Simulation summary

Q: What does r²SCAN+U give for CuB2O4 [#82]?
A: The density is 4.31 g/cm³ and the energy above competing phases is 80 meV/atom.
Experimentally, CuB2O4 (tetragonal, I-42d) has a density of 3.859 g/cm³.